Simulation summary

We ran DFT-r2SCAN on Ca3MnZr4F24 (Pm-3m) (remark: the magnetic order is undecided) and found that its largest atomic magnetic moment is 4.35 μB and its μ_0M_s is 0.10 T.
When Fe7Co4Ga(122) surface (P-1) is calculated with DFT-r2SCAN, the specific surface energy is 2.43 J m-2.